Task: estimate the r2SCAN result for tetragonal Ga3InPt4La2 (P-4m2, #115).
Answer: C_abs/V of a small sphere in water (400–700 nm) 23 μm²/μm³ and C_abs/V of a small sphere in water (700–1350 nm) 6.2 μm²/μm³

Task: estimate the r²SCAN+rVV10 shifted to the HSE06 gap result for KAcPo2 (R-3m).
Answer: calculated absorption onset relative to the band gap 0.39 eV, optical absorption edge at 10 μm⁻¹ (direct transitions only) 2.71 eV, linear absorption coefficient (direct transitions, 589 nm) 0.00 per μm and ideal solar cell efficiency η (thickness L = 0.5 μm, direct absorption) 8.8 %

Task: estimate the r²SCAN+rVV10 result for cubic ScY6Te8 (Fm-3m, #225).
Answer: rigidity modulus 32.6 GPa, E-modulus 82.6 GPa, Poisson ratio (ν) 0.27, theoretical density 5.85 g cm⁻³, bulk modulus 59.4 GPa and universal elastic anisotropy index 2.2

Q: What does r2SCAN give for monoclinic InRh2Ba2 (C2/c, #15)?
A: The C_abs/V of a small sphere in water (400–700 nm) is 16 μm²/μm³ and the C_abs/V of a small sphere in water (700–1350 nm) is 5.4 μm²/μm³.

Task: estimate the r2SCAN result for orthorhombic Al4CoPr (Pmma, #51) (remark: 4f levels left out).
Answer: calculated bandgap energy 0.0 eV

Task: estimate the r²SCAN+rVV10 result for monoclinic La6Sb3P2Te (C2/m, #12).
Answer: unscreened free-electron (Drude) plasma energy 2.62 eV, minimum unscreened ħω_p over polarizations 2.45 eV, ħω of the lowest plasmon 0.75 eV, threshold photon energy ħω_ib for interband absorption 0.87 eV, optical transparency window width ΔE above the plasmon 0.13 eV and opaque-surface solar absorptance α_sol 66 %

Task: estimate the r2SCAN result for MnFe2Co3 (P4/mmm).
Answer: real permittivity ε′ at 633 nm 2.1 and Im(ε) at 633 nm 23

Task: estimate the r²SCAN+rVV10 result for orthorhombic NpPtCsS3 (Cmcm, #63).
Answer: electric field gradient Vzz at Cs 8.51 ×10²¹ V/m², Cs-site field-gradient asymmetry parameter 0.23, magnitude of CQ(Cs) 0.706 MHz and highest pure quadrupole resonance frequency of cesium 0.150 MHz

Q: What does r²SCAN+U give for rhombohedral PdNiPb2O6 (R3, #146)?
A: The spacing between the uppermost valence band and the next one of like spin is 0.01 eV.

Task: estimate the r2SCAN result for tetragonal ZnAuCuNb (P4mm, #99).
Answer: Zn 3d orbital occupancy per atom 10 and EF-referenced center of mass of the occupied Zn 3d partial DOS -7.70 eV

Q: What does r²SCAN+rVV10 give for CsCd4Sb3 (P4/mmm)?
A: The spectral position of the reflectivity minimum is 410 nm and the reflectance at the dip is 47 %.

Task: estimate the r2SCAN result for orthorhombic AuPd3 (Pmmn, #59).
Answer: average volume per atom 16 A^3/atom